{"formula": "Ba3FeSb2O6", "sg": "P-3m1, #164", "case": "(10-10) face, d_slab = 10.0 Å", "xc": "vdW-DF", "remark": "not the ground state", "E_vac − E_F [eV]": 2.60}